First-principles data

Task: estimate the DFT (PBE) result for Hf3MoN2 [Cc].
Answer: average of the 3 shortest interatomic distances from the Mo site 2.184 angstrom